Computed values

At the LDA level, cubic Pt$_{6}$SnZn (#225) shows a density of states N(E) averaged over approximately E$_{F}$ ± 0.4 eV of 0.591 states/eV per atom.

According to PBE, hcp hafnium (#194) (biaxial ε$_{∥}$ = +2%, (0001) plane) has a density of states N(E) averaged over approximately E$_{F}$ ± 0.2 eV of 0.753 states/eV per atom, an average electron speed at the Fermi level of 4.168 10⁵ m/s, a strain-induced change in total energy of 11.28 meV/atom and a mean in-plane stress σ$_{∥}$ (positive = tensile) of 3.894 GPa.

At the PBE level, InBNP (P3m1) shows a formation energy of -0.12 eV per atom.

According to RPBE, trigonal BInPSb (#156) has a volume of 22.9 A^3/atom.